First-principles data

* YPt3 (Pm-3m), on the lattice of YSn3: LAK (remark: doubtful) ⟨v_F⟩ 3.146 10⁵ m/s
* PdTe2 (P-3m1), +0.75% shear strain between [0001] and [1-100]: AM05 (remark: doubtful) ⟨v_F⟩ 6.329 10⁵ m/s
* WCu3 (Fm-3m), -1.2% biaxial strain in the (001) plane: WC ⟨v_F⟩ 3.396 10⁵ m/s
* Sr2CoGe (R3m), -2% uniaxial strain along [0001]: r2SCAN (remark: doubtful) ⟨v_F⟩ 2.893 10⁵ m/s
* ZnBi2 (P-3m1): vdW-DF2 ⟨v_F⟩ 6.566 10⁵ m/s, Voigt–Reuss–Hill shear modulus 10.58 GPa, E_VRH 27.15 GPa, elastic constant C11 41.09 GPa, elastic constant C12 10.90 GPa, elastic constant C13 14.08 GPa
* BaPbAsCl (Pmm2): rVV10 (remark: doubtful) ⟨v_F⟩ 4.153 10⁵ m/s
* Ni2MnGa (I4/mmm), at 10 GPa: PBEsol ⟨v_F⟩ 4.024 10⁵ m/s, largest local spin magnetic moment μ_spin 3.112 μ_B, magnetocrystalline anisotropy energy (positive for an easy axis) -0.127 meV/atom, MAE density (easy axis if positive) -1.837 MJ/m³, atomic orbital magnetic moment (most magnetic element) 0.023 μ_B; vs experimental value: Ni2MnGa (Fm-3m): ordered moment = 2.27 μB (for Mn, 230 K, Mn on Mn site); Ni2MnGa (martensite) at ambient pressure: magnetic anisotropy constant = 0.117 MJ/m³ (single crystal, uniaxial constant Ku, martensite phase)
* Ba2IrAu (R3m), +2.4% biaxial strain in the (0001) plane, other dimensions held: mTASK ⟨v_F⟩ 2.260 10⁵ m/s
* CrSe (P63/mmc): MS0 (remark: doubtful) ⟨v_F⟩ 3.488 10⁵ m/s
* VPd3 (Pm-3m), -1% biaxial strain in the (001) plane: r2SCAN-L (remark: doubtful) ⟨v_F⟩ 2.495 10⁵ m/s
* MnFePtNi (Pmmm): vdW-DF2 (remark: doubtful) ⟨v_F⟩ 2.814 10⁵ m/s
* hcp Pt (P63/mmc): r2SCAN ⟨v_F⟩ 4.207 10⁵ m/s, energy relative to the face-centred cubic (fcc) structure 57.65 meV/atom
* TiPdSi2 (P4/mmm), +2% biaxial strain in the (001) plane: r2SCAN+rVV10 (remark: doubtful) ⟨v_F⟩ 4.506 10⁵ m/s
* ordered InAs0.5P0.5 (P4/mmm), +0.75% shear strain between [001] and [110]: HSE06 (remark: doubtful) ⟨v_F⟩ 7.865 10⁵ m/s
* Ti (P6/mmm), +1% uniaxial strain along [0001]: WC ⟨v_F⟩ 2.222 10⁵ m/s
* Au2AgSb (P4/mmm): PBEsol ⟨v_F⟩ 9.494 10⁵ m/s, elastic constant C11 113.5 GPa, elastic constant C12 123.3 GPa, elastic constant C13 55.77 GPa, elastic constant C33 202.3 GPa, elastic constant C44 -1.89 GPa
* MnPd (P4/mmm): WC (remark: not the ground state) ⟨v_F⟩ 6.127 10⁵ m/s, DOS spin polarization near E_F -35.76 %, largest local spin magnetic moment μ_spin 3.904 μ_B; vs experimental value: MnPd (CuAuI type, P4/mmm): ordered moment = 4.4 μB (for Mn, 298 K, neutron diffraction)
* LuPo (P63/mmc): LDA (VWN)+SOC (remark: doubtful) ⟨v_F⟩ 3.927 10⁵ m/s
* Sr2IrGe (R3m): PBEsol (remark: doubtful) ⟨v_F⟩ 3.453 10⁵ m/s
* NbS (P6_3/mmc), started as wurtzite: MS-PBEl ⟨v_F⟩ 3.681 10⁵ m/s, E − E(NiAs-type) 522.0 meV/atom
* RuNi3 (Pm-3m): WC (remark: doubtful) ⟨v_F⟩ 2.414 10⁵ m/s
* alpha-Ta2C, -4.5% biaxial strain in the (10-10) plane, other dimensions held: PBEsol (remark: doubtful) ⟨v_F⟩ 3.971 10⁵ m/s
* Bi (Pnma), at 2 GPa: r2SCAN ⟨v_F⟩ 6.806 10⁵ m/s
* HgSnSeTe (Amm2): SCAN (remark: doubtful) ⟨v_F⟩ 10.48 10⁵ m/s
* Ge3Sn (Fm-3m): HSE06 (remark: doubtful) ⟨v_F⟩ 10.38 10⁵ m/s
* Ni3Ga (I4/mmm): optB86b-vdW ⟨v_F⟩ 1.852 10⁵ m/s
* L12 VPt3, +1% biaxial strain in the (001) plane: PBEsol (remark: doubtful) ⟨v_F⟩ 2.466 10⁵ m/s
* ordered GaTe0.5S0.5 (P4/mmm): r2SCAN (remark: doubtful) ⟨v_F⟩ 9.319 10⁵ m/s
* NiAs-type ScTe, -1.5% biaxial strain in the (10-10) plane: LAK (remark: doubtful) ⟨v_F⟩ 2.768 10⁵ m/s
* AgInSeTe (R3m), +1.2% biaxial strain in the (0001) plane: r2SCAN (remark: doubtful) ⟨v_F⟩ 3.282 10⁵ m/s
* HgTe (P63/mmc): optPBE-vdW (remark: doubtful) ⟨v_F⟩ 2.284 10⁵ m/s
* CrCoPt2 (P4/mmm), +4.5% biaxial strain in the (001) plane: MGGAC (remark: doubtful) ⟨v_F⟩ 2.735 10⁵ m/s